First-principles data

At the DFT-r2SCAN level, SrIr2Si2 (space group I4/mmm) (treated as non-magnetic) shows an elastic shear modulus of 91.4 GPa and a Young's modulus of elasticity of 216 GPa.